Computed values

Crystal; Symmetry; System; Method; Remark; Result
cubic diamond (carbon); -; defect pair of Mg on a lattice site and S on a lattice site, charge -1, spin 1/2, about Cs symmetry, nucleus: C with 3 C at 1.47 to 1.52 Å and 1 Mg at 1.80 Å, 2.61 Å from the atom with the most spin; r2SCAN on HSE06 geometries; "this charge is never the stable one; probably depends on the cell's size"; net spin on the atom (in its Voronoi cell) 0.024 electrons
baddeleyite-type hafnium oxide; -; defect pair of Ba incorporated on the Hf sublattice and Ta incorporated on the Hf sublattice, charge 0, spin 1/2, about C1 symmetry, nucleus: Hf with 7 O at 1.97 to 2.45 Å, 2.27 Å from the atom with the most spin; PBEsol on HSE06 geometries; this charge is never the stable one; net spin on the atom (in its Voronoi cell) -0.009 electrons
zircon-type ZrSiO4; -; defect pair of F incorporated on the O sublattice and P incorporated on the Si sublattice, charge -1, spin 1/2, about C1 symmetry, nucleus: F with 2 Zr at 2.10 to 2.18 Å, 3 O at 2.32 to 2.40 Å and 1 P at 2.40 Å, part of the defect, 2.18 Å from the atom with the most spin; DFT-HSE06; this charge is never the stable one; "net spin on the atom (in its Voronoi cell) 0.059 electrons; net p spin on the atom (in its PAW sphere) 0.009 electrons"
4H-silicon carbide; -; defect pair of a C-on-Si antisite and Mg incorporated on the Si sublattice, 4H polytype, charge -1, spin 1/2, on the quasi-cubic site of Si and the quasi-cubic site of Si, about C1 symmetry, nucleus: C with 3 Si at 1.82 to 1.83 Å and 1 Mg at 2.08 Å, 3.42 Å from the atom with the most spin; DFT-HSE06; -; "net spin on the atom (in its Voronoi cell) 0.026 electrons; net s spin on the atom (in its PAW sphere) 0.001 electrons; net p spin on the atom (in its PAW sphere) 0.015 electrons"
quartz (silica); P3_221; defect pair of C incorporated on the O sublattice and S incorporated on the O sublattice, charge +1, spin 1/2, about C1 symmetry, nucleus: Si with 3 O at 1.58 to 1.60 Å and 1 S at 2.27 Å, 3.61 Å from the atom with the most spin; DFT-HSE06; -; "net spin on the atom (in its Voronoi cell) 0.047 electrons; net s spin on the atom (in its PAW sphere) 0.008 electrons; net p spin on the atom (in its PAW sphere) 0.015 electrons; net d spin on the atom (in its PAW sphere) 0.005 electrons"
HfZrO4; Pc; Al on Zr's site next to Al on Zr's site, polar orthorhombic phase, Hf and Zr in alternate (001) planes, charge -1, spin 1/2, about C1 symmetry, nucleus: Hf with 7 O at 2.06 to 2.33 Å, 3.48 Å from the atom with the most spin; DFT-HSE06; this charge is never the stable one; "net spin on the atom (in its Voronoi cell) -0.001 electrons; net d spin on the atom (in its PAW sphere) -0.001 electrons"
monoclinic zirconia; -; defect pair of N incorporated on the O sublattice and Ti incorporated on the Zr sublattice, charge 0, spin 1/2, on the O site with 3 Zr at a mean 2.09 Å, about C1 symmetry, nucleus: O with 3 Zr at 2.03 to 2.18 Å, 2.82 Å from the atom with the most spin; r2SCAN on HSE06 geometries; this charge is never the stable one; net spin on the atom (in its Voronoi cell) 0.032 electrons
bixbyite In2O3; Ia-3; vanadium (V, which isn't a vacancy) on In's site, charge +1, spin 1/2, on the In site with 6 O at a mean 2.19 Å, about C2 symmetry, nucleus: V with 6 O at 1.88 to 2.19 Å, part of the defect and with the most spin; r2SCAN on HSE06 geometries; -; net spin on the atom (in its Voronoi cell) 1.000 electrons
zinc oxide; -; defect pair of Ag incorporated on the Zn sublattice and the H interstitial, charge +1, spin 1/2, about Cs symmetry, nucleus: Ag with 3 O at 2.02 to 2.17 Å and 1 H at 2.05 Å, part of the defect and with the most spin; PBEsol on HSE06 geometries; sensitive to the k-mesh; net spin on the atom (in its Voronoi cell) 0.283 electrons
zircon-type hafnium silicate; -; defect pair of Al incorporated on the Si sublattice and N incorporated on the O sublattice, charge +1, spin 1/2, about C1 symmetry, nucleus: Hf with 8 O at 2.04 to 2.42 Å, 3.32 Å from the atom with the most spin; DFT-HSE06; this charge is never the stable one; "net spin on the atom (in its Voronoi cell) 0.005 electrons; net p spin on the atom (in its PAW sphere) 0.001 electrons; net d spin on the atom (in its PAW sphere) 0.003 electrons"
wurtzite GaN; P63mc; Mn on Ga's site next to interstitial F, charge -1, spin 2, about Cs symmetry, nucleus: F with 1 Mn at 1.82 Å and 2 Ga at 2.04 Å, part of the defect, 1.82 Å from the atom with the most spin; r2SCAN on HSE06 geometries; -; net spin on the atom (in its Voronoi cell) 0.012 electrons
α-alumina; R-3c; defect pair of La incorporated on the Al sublattice and an O self-interstitial, charge +2, spin 1, about C1 symmetry, nucleus: La with 11 O at 2.11 to 3.06 Å, part of the defect, 4.18 Å from the atom with the most spin; r2SCAN on HSE06 geometries; -; net spin on the atom (in its Voronoi cell) 0.026 electrons
rutile tin dioxide; P4_2/mnm; defect pair of Ga incorporated on the Sn sublattice and Zn incorporated on the Sn sublattice, charge -2, spin 1/2, about Cs symmetry, nucleus: Sn with 6 O at 2.01 to 2.09 Å, 4.74 Å from the atom with the most spin; DD-PBE0 on HSE06 geometries; -; net spin on the atom (in its Voronoi cell) -0.001 electrons
zinc-blende SiGe; F-43m; defect pair of Sn incorporated on the Ge sublattice and a Si vacancy, an ordered alloy, charge 0, spin 1, about C3v symmetry, nucleus: Si with 4 Ge at 2.40 Å, 5.99 Å from the atom with the most spin, mean of 6 alike; DFT-HSE06; "the ground state is unsure; probably depends on the cell's size"; "net spin on the atom (in its Voronoi cell) 0.010 electrons; net p spin on the atom (in its PAW sphere) 0.005 electrons"
beta-silicon nitride; -; Hg incorporated on the Si sublattice, charge +1, spin 3/2, about C1 symmetry, nucleus: Hg with 4 N at 2.04 to 2.15 Å, part of the defect, 2.13 Å from the atom with the most spin; PBEsol on HSE06 geometries; the ground state is unsure; net spin on the atom (in its Voronoi cell) 0.184 electrons
silicon; -; defect pair of In on a lattice site and the Co interstitial, charge 0, spin 1, about C3v symmetry, nucleus: Si with 4 Si at 2.35 to 2.36 Å, 4.51 Å from the atom with the most spin, mean of 3 alike; DD-PBE0 on HSE06 geometries; -; net spin on the atom (in its Voronoi cell) 0.006 electrons